DFT results

the transition state in the aqueous oxidation of the Si-H bond of SiH2(SiH3)-H (a cluster model of silicon) by H2O2 (3 further explicit waters, etchant at 1 mol/L, one-step oxidation; at this point: Si-O forms, H-O forms, Si-H breaks and O-O breaks) was studied in B3LYP-D4/C-PCM, where its d(Si–H) for the bond to the leaving group equals 1.560 Å, its modulus of the imaginary frequency ωi equals 665 cm-1, its incipient Si–O bond length equals 1.864 Å and its entering group–reaction centre–leaving group angle equals 61 deg.
gaseous SiH2(SMe2) was studied in PBE0-D3(BJ), where its r(Si-H) between the central atom and the ligand equals 1.530 Å, its r(Si-S) between the central atom and the ligand equals 2.297 Å, its IAO atomic charge at the Si center equals -0.10 e and its QTAIM atomic charge q(Si) at the central atom equals 1.35 e.
the first intermediate in the aqueous cleavage of the Si-H bond of Si(OH)F2-H by OH⁻ (3 further explicit waters, etchant at 1 mol/L, associative path; at this point: adduct) was studied in B3LYP-D4/C-PCM, where its d(Si–H) for the bond to the leaving group equals 1.479 Å.
Within B3LYP-D4/C-PCM, the first transition state in the aqueous oxidation of the Si-H bond of Si(SiH3)3-H (a cluster model of silicon) by H2O2 (3 further explicit waters, etchant at 1 mol/L, multistep oxidation; at this point: Si-O forms and 2 H transfers) is found to have a d(Si–H) for the bond to the leaving group of 1.496 Å, a modulus of the imaginary frequency ωi of 38 cm-1, an incipient Si–O bond length of 2.115 Å and an entering group–reaction centre–leaving group angle of 82 deg.
the transition state of the gas-phase insertion SiH(N(CH3)2)3 + SiH2 → CH3N(CH3)Si(N(CH3)2)(SiH3)N(CH3)CH3 (on the singlet potential energy surface) was studied in ωB97X-D3(BJ), where its breaking silicon–hydrogen bond distance equals 1.68 Å, its Mayer bond order for the Si-H bond being cleaved equals 0.42, its length of the forming Si–Si bond equals 2.52 Å, its Mayer BO (Si-Si, forming) equals 0.63, its d(Si–H) of the forming bond equals 1.64 Å and its BO_Mayer(Si–H) of the forming bond equals 0.50.
Within B3LYP-D4/C-PCM, the second transition state in the aqueous oxidation of the Si-H bond of Si(OH)2F-H by peracetic acid (3 further explicit waters, etchant at 1 mol/L, multistep oxidation; at this point: H-O forms, Si-H breaks and O-O breaks) is found to have a d(Si–H) for the bond to the leaving group of 1.561 Å and a modulus of the imaginary frequency ωi of 627 cm-1.
gaseous SiH3I⁺ (doublet, cation of: iodosilane) was studied in ωB97X-D3(BJ), where its distance between the central Si atom and a coordinating H atom equals 1.468 Å, its internuclear separation R(Si–I) equals 2.557 Å, its narrowest H–Si–H angle equals 116 deg, its maximum H-Si-H angle equals 117 deg, its min ∠H-Si-I equals 96 deg and its widest H–Si–I angle equals 103 deg.
Within B3LYP-D4/C-PCM, the second transition state in the aqueous oxidation of the Si-H bond of Si(OH)-H on an edge of a ten-atom cage cut from silicon and capped with H, as on a (100) face (a cluster model of silicon) by HO2⁻ (3 further explicit waters, etchant at 1 mol/L, multistep oxidation; at this point: H-O forms, Si-H breaks, O-O breaks and H transfer) is found to have a d(Si–H) for the bond to the leaving group of 1.626 Å and a modulus of the imaginary frequency ωi of 653 cm-1.
Within B3LYP-D4/C-PCM, the second transition state in the aqueous cleavage of the Si-H bond of Si(GeH3)2(SiH3)-H (a cluster model of SiGe) by HF (3 further explicit waters, etchant at 1 mol/L, associative path; at this point: Si-H breaks and H transfer) is found to have a d(Si–H) for the bond to the leaving group of 1.836 Å and a modulus of the imaginary frequency ωi of 712 cm-1.
Within ωB97X-D3(BJ), the reactant complex of the gas-phase protolysis SiH3N(CH3)2 + HCOOH → SiH2(N(CH3)2)(OCHO) + H2 (calculated as a singlet) is found to have a length of the Si–H bond that is cleaved in the reaction of 1.48 Å, a silicon-hydrogen bond order from Mayer analysis for the bond that the reaction breaks of 0.96, a length of the H–O bond that is cleaved in the reaction of 1.02 Å, a hydrogen-oxygen bond order from Mayer analysis for the bond that the reaction breaks of 0.88, a d(Si–O) for the bond formed by the reaction of 3.17 Å and a Si-O Mayer bond order (bond formed by the reaction) of 0.04.
gaseous SiH2(C2H4) was studied in PBE0-D3(BJ), where its r(Si-H) between the central atom and the ligand equals 1.477 Å, its r(Si-C) between the central atom and the ligand equals 1.847 Å, its IAO atomic charge at the Si center equals 0.69 e and its QTAIM atomic charge q(Si) at the central atom equals 2.58 e.
Within B3LYP-D4/C-PCM, the intermediate in the aqueous oxidation of the Si-H bond of SiHF2-H by peracetic acid (3 further explicit waters, etchant at 1 mol/L, multistep oxidation; at this point: adduct) is found to have a d(Si–H) for the bond to the leaving group of 1.482 Å, a new-bond length d(Si–O) of 1.873 Å and a new bond–leaving group bond angle of 81 deg.
Within ωB97X-D3(BJ), the protonolysis reaction SiH(CH3)3(g) + HCOOH(g) → Si(CH3)3(OCHO)(g) + H2(g) is found to have a Si–H bond distance (reacting bond, first reactant) of 1.49 Å, a Mayer's bond order for the reacting silicon-hydrogen bond in the first-listed reactant of 0.94, a Hirshfeld charge of Si in the first reactant of 0.36 e, a separation between the H and O atoms of the second reactant's reacting bond of 0.97 Å and a MBO of the reacting H–O bond in reactant 2 of 0.95.